Calculated properties

DFT (PBEsol) gives a trigonal Zn₂PI(112̄0) slab (P3m1) (4.0 Å film) a surface energy of 0.27 J/m2.
PET-OMat-S (machine-learned potential) predicts that the (010) surface of TiTaSiGe (Cm) (5.4 Å film) has a surface energy of 1.59 J/m2.
DFT-LDA predicts that a neutral P-on-Fe antisite in a sheet of FePS3 (30-atom cell) has a work function of 4.53 eV.
r2SCAN meta-GGA gives a MnP-type NiGe(010) slab (8.7 Å film) (remark: doubtful: it includes the strain energy of another functional's geometry) a surface energy of 1.60 J/m2.
r2SCAN meta-GGA gives an orthorhombic TiNbSi₄(010) slab (Amm2) (7.0 Å film) a density of states within about 0.2 eV of the Fermi level of 0.448 states/eV per atom.
DFT (PBEsol) predicts that tetragonal NbCoPtSi₂ (I4̄m2) has a volume of 13.8 Å³/atom.
DFT (PBE) gives orthorhombic TaMoIr₂Si₂ (Pmc2₁) (remark: doubtful) a formation energy of -0.67 eV/atom.
GLLB-SC predicts that a B1 PbTe(001) slab (12.9 Å film) has a theoretical smallest direct gap of 2.003 eV. In the lab, bulk PbTe (rocksalt, Fm-3m) shows a smallest direct gap of 0.32 eV (300 K).
PBE0 predicts that a tetragonal double perovskite Sr₂GaSbO₆(100) slab (11.0 Å film) has a theoretical smallest direct gap of 3.330 eV.
DFT (PBEsol) predicts that trigonal InAuPdSn (P3m1) has a volume of 20.8 Å³/atom.
PET-MAD-S 1.6 (machine-learned potential) predicts that cubic B₄PN₃ (P4̄3m) has a bulk modulus of 271 GPa.
DFT (PBE) gives a rhombohedral PbCdTe₂(112̄0) slab (R3̄m) (4.5 Å film) a mean distance to the nearest neighbour of 2.860 Å, a distance between the film's outermost nuclei of 2.485 Å and a shortest distance between two atoms of 2.811 Å.